crystal	symmetry	case	theory	remark	highest zone-center phonon [cm-1]
In4P3As	P3m1	+2.4% uniaxial strain along [0001]	hybrid DFT (HSE06)	without LO-TO splitting	327
Ti3S3Se2Te	R3	-	rVV10	without LO-TO splitting	338
Pb2SeTe	R-3m	-3% biaxial strain in the (0001) plane	GFN1-xTB (tight binding)	without LO-TO splitting	193
scandium aluminum oxide Sc3AlO6	R-3	-	DFT-PBEsol	without LO-TO splitting	693
dicobalt nitride	Pnnm	+1.8% shear, axes [010] and [100]	PET-OMat-S (machine-learned potential)	without LO-TO splitting	655
lanthanum carbide La4C3	I-43d	-	SevenNet-l3i5 (machine-learned potential)	without LO-TO splitting	370
Pt-In-Cu compound Pt3In2Cu	P-3m1	-	PET-OMAD-S (machine-learned potential)	without LO-TO splitting	229
Ba-Zn-Ga-Al compound BaZnGa2Al	I-4m2	uniaxial strain ε = -1% along [001]	DFT (r2SCAN)	without LO-TO splitting	256